Computed values

1. Th2Zn17-type Th2Co17, [11-20] axis strained by +3%, remaining dimensions unchanged: GGA-PBEsol density of states within about 0.4 eV of the Fermi level 1.248 states/eV per atom, spin polarisation near the Fermi level -60.78 %, largest spin moment on one atom 1.623 μB, energy relative to the unstrained cell 10.10 meV/atom, uniaxial stress, positive in tension 8.351 GPa